Simulation summary

1. Ti2TaNbMo2Si12 (C2): GGA-PBE (remark: doubtful: it includes the strain energy of another functional's geometry) mixing energy relative to TiNbMoSi₆ and TiTaMoSi₆ in the P2 structure -0.098 meV per atom